{"compound": "clean amorphous HfO2 after addition of HCl at 7.5 nm⁻²", "system": "recoil ejection of HfCl4 from the surface, HfCl4 incl. shared ligands, outward surface-normal kick, 2 Hf-Cl, 2 Cl-Hf surface bonds, Hf 2.09 Å below the top atom, 1.19 nm² cell, 0 K", "method": "r2SCAN molecular dynamics", "remark": "not checked against measurements; may be off, as the trajectory didn't conserve energy well; a learned potential made the glass", "estimated outward kinetic energy E_k retained by HfCl4 after ejection by a recoil of 4.046 eV [eV]": 0.23}